Relaxed structures from a DFT study of Ru on Si's site in SiGe (F-43m); an ordered alloy

They can include metastable forms, forms that only their symmetry keeps from distorting, and reference structures, such as a clean host or a free molecule. Many lattices were held, and may come from another functional. Learned potentials proposed many of the starting structures, and made any amorphous part.

A supercell with the defect (108 Ge, 1 Ru and 107 Si atoms), relaxed in r2SCAN:
216
Lattice="-0.0001 0 -16.6403 16.6402 0 0.0001 0 -16.6402 0" pbc="T T T"
Ge 2.775 -13.863 -16.638
Ge 0 -5.549 -16.637
Ge 13.863 -2.775 -16.638
Ge 5.549 0 -16.636
Si 1.396 -15.255 -15.255
Si 6.935 -15.253 -15.253
Si 12.481 -15.254 -15.255
Si 4.161 -12.479 -15.253
Si 9.707 -12.479 -15.254
Si 15.254 -12.481 -15.255
Si 1.387 -9.706 -15.254
Si 6.933 -9.705 -15.254
Si 12.479 -9.707 -15.254
Si 4.159 -6.931 -15.255
Si 9.705 -6.933 -15.254
Si 15.253 -6.935 -15.253
Si 1.382 -4.155 -15.258
Si 6.931 -4.158 -15.255
Si 12.479 -4.161 -15.253
Si 4.155 -1.382 -15.258
Si 9.706 -1.386 -15.254
Si 15.255 -1.396 -15.255
Ge -0.001 -13.869 -13.867
Ge 5.547 -13.868 -13.867
Ge 11.095 -13.867 -13.867
Ge 2.775 -11.093 -13.866
Ge 8.32 -11.093 -13.867
Ge 13.867 -11.095 -13.867
Ge 0.001 -8.321 -13.866
Ge 5.546 -8.319 -13.867
Ge 11.093 -8.32 -13.867
Ge 2.773 -5.543 -13.87
Ge 8.319 -5.546 -13.867
Ge 13.868 -5.547 -13.867
Ge 0 -2.777 -13.864
Ge 5.544 -2.773 -13.87
Ge 11.093 -2.774 -13.867
Ge 2.777 0 -13.864
Ge 8.321 -0.001 -13.866
Ge 13.869 0.001 -13.867
Si 4.161 -15.253 -12.479
Si 9.706 -15.254 -12.481
Si 15.255 -15.255 -12.48
Si 1.389 -12.48 -12.481
Si 6.933 -12.48 -12.481
Si 12.48 -12.48 -12.48
Si 4.16 -9.705 -12.48
Si 9.706 -9.706 -12.48
Si 15.254 -9.706 -12.481
Si 1.386 -6.931 -12.482
Si 6.933 -6.933 -12.481
Si 12.48 -6.933 -12.481
Si 4.159 -4.158 -12.482
Si 9.706 -4.159 -12.481
Si 15.253 -4.161 -12.479
Si 1.386 -1.386 -12.482
Si 6.931 -1.386 -12.482
Si 12.48 -1.389 -12.481
Ge 2.774 -13.868 -11.092
Ge 8.32 -13.867 -11.093
Ge 13.868 -13.867 -11.094
Ge -0.001 -11.094 -11.093
Ge 5.547 -11.093 -11.093
Ge 11.094 -11.094 -11.093
Ge 2.773 -8.318 -11.095
Ge 8.32 -8.32 -11.093
Ge 13.867 -8.32 -11.093
Ge 0.001 -5.548 -11.093
Ge 5.546 -5.546 -11.095
Ge 11.093 -5.546 -11.093
Ge 2.773 -2.773 -11.094
Ge 8.319 -2.773 -11.095
Ge 13.868 -2.774 -11.093
Ge 0.002 -0.001 -11.093
Ge 5.547 -0.001 -11.093
Ge 11.094 0.001 -11.093
Si 1.387 -15.253 -9.707
Si 6.933 -15.254 -9.707
Si 12.48 -15.253 -9.707
Si 4.16 -12.479 -9.707
Si 9.706 -12.48 -9.707
Si 15.254 -12.48 -9.707
Si 1.388 -9.705 -9.708
Si 6.933 -9.706 -9.707
Si 12.48 -9.707 -9.707
Si 4.16 -6.933 -9.708
Si 9.706 -6.933 -9.707
Si 15.254 -6.933 -9.707
Si 1.386 -4.16 -9.707
Si 6.933 -4.159 -9.708
Si 12.48 -4.159 -9.707
Si 4.16 -1.387 -9.707
Si 9.706 -1.388 -9.708
Si 15.253 -1.386 -9.707
Ge 0 -13.867 -8.32
Ge 5.546 -13.868 -8.319
Ge 11.094 -13.867 -8.32
Ge 2.773 -11.094 -8.32
Ge 8.32 -11.094 -8.32
Ge 13.867 -11.094 -8.32
Ge -0.001 -8.32 -8.319
Ge 5.547 -8.32 -8.32
Ge 11.094 -8.32 -8.32
Ge 2.774 -5.547 -8.321
Ge 8.32 -5.546 -8.32
Ge 13.867 -5.546 -8.319
Ge 0.001 -2.773 -8.32
Ge 5.547 -2.775 -8.321
Ge 11.094 -2.773 -8.32
Ge 2.773 -0.001 -8.319
Ge 8.32 0.001 -8.319
Ge 13.867 0 -8.32
Si 4.158 -15.255 -6.932
Si 9.706 -15.254 -6.933
Si 15.253 -15.253 -6.934
Si 1.386 -12.479 -6.934
Si 6.933 -12.48 -6.933
Si 12.48 -12.48 -6.933
Si 4.16 -9.707 -6.934
Si 9.707 -9.707 -6.933
Si 15.254 -9.707 -6.933
Si 1.389 -6.932 -6.933
Si 6.933 -6.933 -6.934
Si 12.48 -6.933 -6.933
Si 4.16 -4.161 -6.935
Si 9.707 -4.16 -6.934
Si 15.254 -4.158 -6.932
Si 1.386 -1.386 -6.933
Si 6.932 -1.389 -6.933
Si 12.479 -1.386 -6.934
Ge 2.773 -13.867 -5.547
Ge 8.32 -13.868 -5.546
Ge 13.868 -13.868 -5.546
Ge 0 -11.094 -5.546
Ge 5.546 -11.095 -5.546
Ge 11.094 -11.094 -5.546
Ge 2.774 -8.321 -5.546
Ge 8.32 -8.32 -5.547
Ge 13.868 -8.32 -5.546
Ge -0.001 -5.546 -5.545
Ge 5.547 -5.547 -5.545
Ge 11.095 -5.546 -5.546
Ge 2.775 -2.775 -5.55
Ge 8.321 -2.775 -5.546
Ge 13.867 -2.773 -5.547
Ge -0.001 0.001 -5.548
Ge 5.546 0.001 -5.545
Ge 11.094 0 -5.546
Si 1.382 -15.255 -4.159
Si 6.933 -15.255 -4.159
Si 12.479 -15.253 -4.161
Si 4.158 -12.481 -4.159
Si 9.707 -12.48 -4.16
Si 15.253 -12.479 -4.161
Si 1.387 -9.707 -4.16
Si 6.933 -9.706 -4.16
Si 12.48 -9.707 -4.16
Si 4.161 -6.935 -4.16
Si 9.706 -6.933 -4.16
Si 15.255 -6.933 -4.159
Si 1.396 -4.159 -4.158
Si 6.934 -4.161 -4.16
Si 12.481 -4.158 -4.159
Si 4.159 -1.396 -4.158
Si 9.707 -1.386 -4.16
Si 15.255 -1.382 -4.159
Ge -0.001 -13.866 -2.774
Ge 5.546 -13.869 -2.774
Ge 11.094 -13.867 -2.773
Ge 2.773 -11.094 -2.772
Ge 8.32 -11.094 -2.774
Ge 13.868 -11.094 -2.773
Ge 0.002 -8.321 -2.772
Ge 5.548 -8.321 -2.772
Ge 11.094 -8.32 -2.774
Ge 2.777 -5.55 -2.773
Ge 8.321 -5.548 -2.772
Ge 13.869 -5.547 -2.774
Ge 0.013 -2.764 -2.761
Ge 5.549 -2.777 -2.773
Ge 11.094 -2.773 -2.772
Ge 2.763 -0.013 -2.76
Ge 8.321 -0.001 -2.771
Ge 13.866 0.001 -2.775
Si 4.159 -15.255 -1.377
Si 9.707 -15.253 -1.387
Si 15.255 -15.255 -1.391
Si 1.386 -12.481 -1.387
Si 6.932 -12.48 -1.384
Si 12.479 -12.479 -1.388
Si 4.16 -9.706 -1.387
Si 9.706 -9.705 -1.385
Si 15.253 -9.707 -1.387
Si 1.386 -6.932 -1.387
Si 6.931 -6.931 -1.387
Si 12.48 -6.933 -1.384
Si 4.155 -4.156 -1.391
Si 9.706 -4.16 -1.387
Si 15.255 -4.159 -1.377
Ru 1.377 -1.378 -1.396
Si 6.932 -1.386 -1.387
Si 12.481 -1.386 -1.387
Ge 8.321 -13.867 0.001
Ge 13.867 -13.867 0
Ge 0.001 -11.094 0
Ge 5.547 -11.093 0.001
Ge 11.094 -11.094 0
Ge 2.773 -8.32 0
Ge 8.319 -8.319 0
Ge 13.868 -8.321 0.001
Ge 5.544 -5.543 0
Ge 11.093 -5.547 0.001
Ge 8.32 -2.773 0
Ge 2.749 -2.748 -0.025
Ge 0.013 -0.013 -0.011
Ge 11.094 -0.001 0
